Computed values

SiGeS₄ (P2₁) | DFT (r2SCAN) (remark: doubtful: it includes the strain energy of another functional's geometry) | SiS₂–GeS₂ mixing energy (P21/c endmembers as reference) -0.003 meV atom⁻¹